diamond-cubic Ge (Fd-3m), Fe on Ge's site, at the measured lattice, charge -2, spin 2, about D2d symmetry, nucleus: Ge with 4 Ge at 2.44 to 2.46 Å, 3.97 Å from the atom with the most spin, mean of 8 alike by PBEsol on HSE06 geometries (remark: another electronic state than HSE06's) → ∫(ρ↑ − ρ↓) dV over the atom's Voronoi cell 0.019 electrons
Ta on Hf's site near the interface of monoclinic HfO2(001) on amorphous SiO2, interface 2, 1.0 Å deep in monoclinic HfO2, 7 bonds to O by HISS (remark: one site in one model; the same calculation in HSE06 missed its lab check) → Fermi level above the monoclinic HfO2 VBM at which charge states +1 and 0 have equal formation energy 5.40 eV, Fermi level above the monoclinic HfO2 VBM at which charge states 0 and -1 have equal formation energy 6.46 eV
4H-carborundum, Ti-O pair (Ti_Si–O_C), 4H polytype, charge 0, on the C site with 4 Si at 1.88 to 1.90 Å and the Si site with 4 C at 1.88 to 1.89 Å, atom: C with 3 Si at 1.86 to 1.88 Å and 1 Ti at 2.00 Å, 2.0 Å from the defect by r2SCAN ΔSCF (remark: such values missed their lab check; the ground state's spin is unsure) → C 1s BE shift referenced to the same crystallographic site in the pristine host -0.48 eV, C 1s core-level shift with respect to the site-averaged pristine bulk value -0.50 eV, initial-state term of ΔE_B(C 1s) (defective minus perfect crystal, same site) -0.29 eV, final-state contribution to the C 1s core-level shift relative to the same site in the perfect crystal -0.19 eV
hydroxylated α-Al2O3 (0001) facet with bridge-bonded OH at a surface concentration of 15.3/nm², Hf atom (in a molecule with no bond to the surface; bonded to 4 O) of intact adsorbed Hf(OtBu)4, coverage 0.73 × 10¹⁴ cm⁻² by PBEsol ΔSCF on r2SCAN+rVV10 geometries (remark: its lab check passed, but had no case like this; its calibration, in a metal, may not carry over; less sure for a transition metal in a compound) → Hf 4f7/2 binding energy (referenced to the vacuum level of the adsorbate-free surface, calibrated to one measured line) 20.23 eV
cyclo[CCHCHCHCH]* dissociating to cyclo[CCCHCHCH]* + H* on the θ-phase CuAl2(101) surface with Al/Cu termination by RPBE//rev-vdW-DF2 (remark: not checked against measurements) → energy change of the surface reaction, each species adsorbed on its own 0.34 eV
polar orthorhombic (Pca21) HfO2 with Y on 6.25% of the cation sites and compensating vacancies on 1.56% of the O sites, (111) film at -2% biaxial strain, one quasi-random Hf30Y2O63 cell, uniform polarization reversal with the polar and spacer layers swapping roles by GGA-PBEsol (remark: not checked against measurements) → ferroelectric switching barrier 55.8 meV per formula unit, reaction energy of polarization switching, E_final − E_initial, without dopant rearrangement 18.7 meV per formula unit, ferroelectric polarization P_s along c, half of the total reversal 2P_s 53.5 μC/cm²
(OH + H)/Si(100)-(2×1) (one pair per dimer, all OH on one side of the row), C atom (in a molecule with no bond to the surface; bonded to O and 2 C) of intact adsorbed acetone, coverage 0.85 × 10¹⁴ cm⁻² by r2SCAN+rVV10 (remark: the surface is metastable, as it has a lower form; at best metastable, as a reacted form is lower) → d_C-O 1.23 Å, C–C bond length 1.49 Å, height relative to the topmost heavy atom of the surface before adsorption 2.0 Å
zinc-blende gallium monoarsenide (F-43m), H-vacancy pair (H_i–V_Ga), lowest-energy structure taken separately for each charge by DD-r2SCAN → relaxation volume in charge state -2 with the Fermi level at the valence band maximum -7.6 Å^3, V_rel (q = -2, E_F = CBM) -43.9 Å^3, change in formation energy per unit tensile biaxial strain in the (001) plane for charge state -2 with the Fermi level at the valence band maximum 41 meV/%, lowest slope of formation energy vs. tensile strain among defect orientations, uniaxial stress along [110], charge -2, Fermi level at the valence band maximum 13 meV/%, max ∂E_form/∂ε for [110] uniaxial stress, tension positive, maximum taken over orientations, charge state q = -2, ε_F = VBM 27 meV/%
a-InGaZnO4 terminated by OH at an areal density of 6.9 nm⁻², loss peak (mostly the O-H stretch of hydrogen-bonded OH bonded to Ga and In) in the infrared difference spectrum (after less before, reacting groups only, field normal to the surface, 20 cm-1 line width) of the step O-H* + O-SiMe2(NMe2)* → (O)2SiMe2* + HNMe2 (earlier: SiMe2(NMe2)2 binds at O-H and loses NMe2 as HNMe2), cell area 1.2 nm² by r2SCAN+rVV10 (remark: not checked against measurements; one small patch, and a learned potential made the glass; the product may have lower forms) → IR intensity loss per cell (equivalent single line of the same peak height) 740 km/mol
amorphous Ga-Zn-O with Ga:Zn = 1:2, Zn atom (neighbours O at 1.92, 2.01 and 2.02 Å; H at 1.74 Å; nearest metal Zn at 2.60 Å; 1.74 Å from the defect) at an O vacancy holding one H (charge -1; as H on metal; the missing O was bonded to 1 Ga and 3 Zn; nearest metals Zn at 1.3 Å, Ga at 1.7 Å, Zn at 2.0 Å, Zn at 2.1 Å and Zn at 3.2 Å) by r²SCAN (remark: such values missed their lab check; a learned potential made the glass; it may ionize in a larger cell; metals trap two of the electrons, and in HSE06 such forms are almost never as stable as charge +1) → ⁶⁷Zn NMR quadrupolar coupling parameter C_Q -17.8 MHz, EFG asymmetry parameter η 0.89
gaseous GeMe, name: methylgermanium by binary-encounter-Bethe (BEB) theory on G0W0 levels//ωB97X-D3(BJ) (remark: not checked against measurements) → electron-impact TICS at 8 eV 0.255 Å², electron-impact TICS at 10 eV 0.849 Å², electron-impact TICS at 12 eV 1.63 Å², electron-impact TICS at 15 eV 2.66 Å², electron-impact TICS at 20 eV 4.52 Å², electron-impact TICS at 30 eV 6.67 Å²
amorphous In-Zn oxide (In:Zn = 2:1), O atom (neighbours In at 2.16 Å (which has 3 O), In at 2.20 Å (5 O), In at 2.21 Å (6 O), In at 2.44 Å (5 O); 2.79 Å from the defect) at an O vacancy with one H 3.3 Å away (charge 0; as H on metal; the missing O was bonded to 1 In and 2 Zn; the metals nearest to the vacant site are In at 2.0 Å, In at 2.0 Å, In at 2.6 Å, In at 2.7 Å and In at 3.8 Å) by LAK on r2SCAN geometries (remark: not checked against measurements; a learned potential made the glass; it may ionize in a larger cell; this form is never the stable one in HSE06) → ¹⁷O Fermi contact term -43.3 MHz, ¹⁷O HFC tensor principal value of least magnitude -33.5 MHz, principal ¹⁷O hyperfine coupling constant of intermediate magnitude -33.9 MHz, largest-magnitude ¹⁷O A-tensor principal component -62.6 MHz
gas-phase oxidative addition of SiH2Cl2 to the acetylacetonate complex Rh(C2H4)2(acac), yielding the chlorine-bearing product Rh(SiH2Cl)(C2H4)2(acac)Cl, acac: acetylacetonate by ωB97X-D3(BJ) → q_Hirshfeld(Rh) in the first reactant 0.36 e, Si–Cl bond length (reacting bond, second reactant) 2.04 Å, Mayer bond order in reactant 2 of the Si–Cl bond involved in the reaction 1.18, q(Si) (Hirshfeld, second reactant) 0.35 e
OH-terminated monoclinic ZrO2(001) (7.5 bridging OH nm⁻²), band of the bend of OH bonded to two Zr (mixed with the antisymmetric Zr-O stretch of OH bonded to two Zr; symmetric Zr-O stretch of OH bonded to two Zr; the 4th highest in wavenumber of 4 such; 5 modes per cell), cell area 1.1 nm² by rev-vdW-DF2 (remark: not checked against measurements; less sure, as it couples to atoms that were held) → integrated IR absorption intensity per cell, polarised along the surface normal 1.3 km/mol
Ni at the Σ11 (332)[1-10] symmetric tilt grain boundary in bcc Mo, solute swapped for a Mo atom 1.9 Å from the plane of the boundary, one per 0.93 nm² of boundary area by r²SCAN (remark: this method missed its lab check) → segregation energy from substitutional solution in bulk molybdenum (negative when the solute is bound) -1.18 eV
amorphous In-Ga-Zn oxide (In:Ga:Zn = 1:4:1), O atom (bonded to 2 In and 2 Ga; 3.51 Å from the defect) at interstitial H (charge -1; as a hydroxyl; nearest metals Ga at 2.3 Å, Ga at 2.5 Å, Ga at 2.5 Å, Ga at 2.6 Å and Ga at 2.7 Å) by r²SCAN (remark: such values missed their lab check; a learned potential made the glass; it may ionize in a larger cell; metals trap two of the electrons, and in HSE06 such forms are almost never as stable as charge +1) → ¹⁷O NMR quadrupolar coupling parameter C_Q -1.46 MHz, EFG asymmetry parameter η 0.14
amorphous In-Ga-O with In:Ga = 1:2, In atom (bonded to 5 O; 3.33 Å from the defect) at an O vacancy (charge +2; the missing O was bonded to 3 Ga; nearest metals Ga at 1.9 Å, Ga at 2.1 Å, Ga at 2.4 Å, Ga at 3.1 Å and In at 3.3 Å) by LAK on r2SCAN geometries (remark: such values missed their lab check, which had only other elements; a learned potential made the glass) → C_Q (e²qQ/h) of ¹¹⁵In 250 MHz
one adsorbed Co atom on an Ir(110) substrate by RPBE (remark: the same calculation in r2SCAN+rVV10 missed its lab check on metal adatoms) → E_ads (vs. isolated atom, negative = bound) -4.232 eV
gas-phase dissociation SnMe3(NMe2) → SnMe2(NMe2) + CH3 by CCSD(T)//ωB97X-D3(BJ) (remark: not checked against measurements) → bond dissociation energy D_0 2.84 eV
reaction TiBr4* → TiBr3* + Br* on Al-terminated γ-TiAl(110) precovered with 17.5 Al per nm², surface cell area 1.37 nm² by rev-vdW-DF2 (remark: this method missed its lab check on clean surfaces' barriers) → forward activation barrier from the adsorbed reactant 0.16 eV, apparent activation barrier, referenced to the gas-phase reactant -1.54 eV, ΔE_TS relative to the clean surface (gas-phase reference for both) 0.47 eV
amorphous-phase GeSe2, one HCl molecule, at the limiting aperture of a single model cell, centered 2.49 Å from the closest atom of the undeformed glass, with a nearest contact of 2.13 Å from diffusant H to network Se by rev-vdW-DF2 on r2SCAN+rVV10 geometries (remark: not checked against measurements; a learned potential made the glass; one of the path's saddles is unconfirmed, so the barrier may be too low) → overall permeation barrier along the optimal minimum-energy path (MEP) through the glass, referenced to the isolated gas species 0.50 eV, E_TS − E_min for diffusion (TS: highest point of the easiest path through the glass, min: lowest-energy site) 0.98 eV
protonolysis reaction CoCl2(g) + HCOOH(g) → Co(HCOO)Cl(g) + HCl(g) by PW6B95-D3(BJ)//ωB97X-D3(BJ) (remark: the same calculation in ωB97M-V missed its lab check on activation energies; the saddle lies below the separated products) → enthalpic barrier on the quartet potential energy surface at 298 K with respect to infinitely separated reactants -23.2 kJ mol⁻¹
the aqueous cleavage of the Ge-Ge bond of GeH2(GeH3)-GeH3 (a cluster model of germanium) by HF2⁻, 1 further explicit water, etchant at 1 mol/L, direct path with no adduct by ωB97M-V/SMD//B3LYP-D4 (remark: this method missed its lab check; the change with temperature is unreliable; a lower path may exist; with so few waters the barrier may be far off; ωB97M-V's barriers for Ge and SiGe are far above those from measured etch rates) → overall free-energy barrier ΔG‡ (80 °C, largest climb from the reactants or any earlier minimum) 148.8 kJ mol⁻¹, log10 of the pseudo-first-order Eyring rate constant per bond in s⁻¹ at 80 °C and 1 mol/L etchant -9.1
6-atom niobium cluster on the bare (110) surface of rutile TiO2, no reaction with the surface by r2SCAN+rVV10 (remark: this method missed its lab check; rests on an intact structure that is metastable against reacting with the surface; depends on the slab's thickness) → relative energy of the upright or heaped isomer with respect to the flat-lying isomer -0.22 eV
zinc telluride (F-43m), H_i at the 30° Te-core Shockley partial, Burgers vector 1/6⟨112⟩, line direction ⟨110⟩, glide plane (111), lowest-energy core found, one defect per 17.3 Å of line by r²SCAN (remark: this method missed its lab check in Si; includes the potential of a charged line, which depends on the cell) → E_b to the dislocation (q = +1, E_b > 0 attractive) 1.39 eV, E_b to the dislocation (q = -1, E_b > 0 attractive) 0.13 eV
α-cristobalite SiO2(101) slab bearing 4.9 single silanols (≡Si-OH) per square nanometer of surface, band of the Zn-O stretch of OH bonded to Zn (mixed with the Zn-O stretch of O bonded to Si and Zn; motion of the slab's own bonds; one mode per cell) at the reacting site before the step Zn-O-H* + Hf(NMe2)4 → Zn-O-Hf(NMe2)3* + HNMe2 (earlier: ZnMe2 binds at O-H and loses Me as CH4, then H2O replaces the grafted group's Me with OH, releasing CH4), cell area 1.6 nm² by rev-vdW-DF2 (remark: not checked against measurements; less sure, as it couples to atoms that were held) → integrated IR absorption intensity per cell, polarised along the surface normal 3.6 km/mol
H3PO4 + Sn(OH)3(NHSnF3) → SnF3(OP(O)(OH)2) + Sn(OH)3(NH2) in water, in pure water, 1 M undissociated molecules, continuum solvation only by DLPNO-CCSD(T)/CBS//B3LYP-D4 plus ωB97M-V/SMD solvation (remark: checked against only a few measurements) → reaction Gibbs energy Δ_rG at 25 °C 13.2 kJ mol⁻¹
In2O3 with an amorphous structure, In atom (with a share of the trapped electrons; neighbours O at 2.12, 2.13, 2.24 and 2.57 Å; nearest metal In at 2.86 Å; 1.87 Å from the defect) at an O vacancy (charge 0; the missing O was bonded to 4 In; nearest metals In at 1.9 Å, In at 2.1 Å, In at 2.3 Å, In at 2.8 Å and In at 3.9 Å) by r²SCAN (remark: not checked against measurements; a learned potential made the glass; the structure isn't a minimum in HSE06; it may ionize in a larger cell; with the core hole its sign may differ) → In 1s XPS binding energy shift (initial-state approximation) referenced to the mean of all In sites in the defect-free film 0.46 eV, initial-state ΔBE(In 1s) vs. the same atom without the defect 0.10 eV
gas-phase reaction TiCl3(OSiMe3) → TiCl3 + OSiMe3 by a collision-limit estimate on ωB97M(2)//PBE0-D3(BJ) (remark: not checked against measurements) → common logarithm of an upper bound on the high-pressure-limit rate constant in s⁻¹ at 200 °C -33.5, common logarithm of an upper bound on the high-pressure-limit rate constant in s⁻¹ at 300 °C -24.3, common logarithm of an upper bound on the high-pressure-limit rate constant in s⁻¹ at 400 °C -17.8
H2* → 2 H* on Al/Ni-terminated NiAl(110) at 14.9 H nm⁻² precoverage, surface cell area 0.94 nm² by harmonic transition-state theory on RPBE//rev-vdW-DF2 (remark: the layer rearranges into a higher form than its reference, and a lower one may exist; DFT didn't follow the whole path) → common logarithm of the rate constant of the back reaction in s⁻¹ per site, at 300 °C and unit coverages 9.5
the product complex of the gas-phase protolysis Co(Me-amd)2 + HI → Co(Me-amd)I + HMe-amd, quartet; HMe-amd: N,N'-dimethylacetamidine, Me-amd: N,N'-dimethylacetamidinate by ωB97M-V//ωB97X-D3(BJ) (remark: not checked against measurements) → 298 K enthalpy referenced to the isolated reactants -172.6 kJ mol⁻¹
titanium aluminum nitride Ti2AlN (P63/mmc), Fe_i migration by RPBE on r2SCAN geometries (remark: not checked against measurements) → barrier to migration parallel to the (001) plane 0.31 eV, upper bound on the migration barrier for three-dimensional diffusion 4.68 eV, highest saddle-point energy along the Fe diffusion path relative to bulk Fe 2.22 eV